Calculated properties

- AlMeCl2 adsorbed on bare cubic TaN(100), distorted, coverage 0.65 per nm², intact: r²SCAN+rVV10 (remark: the thin slab distorts; the surface is metastable, as it has a lower form) shortest Cl-Ta bond length between adsorbate and surface 2.63 Å, shortest Al-N bond length between adsorbate and surface 1.85 Å, maximum change in Al–Cl bond length upon adsorption 0.150 Å, maximum change in Al–C bond length upon adsorption 0.009 Å, maximum change in C–H bond length upon adsorption 0.004 Å
- SiMe3Cl adsorbed on bare Ta(110), coverage 0.81 per nm², intact: r²SCAN+rVV10 (remark: at best metastable, as a reacted form is lower in r2SCAN+rVV10) shortest Cl-Ta bond length between adsorbate and surface 2.66 Å, maximum change in Si–Cl bond length upon adsorption 0.168 Å, maximum change in Si–C bond length upon adsorption -0.018 Å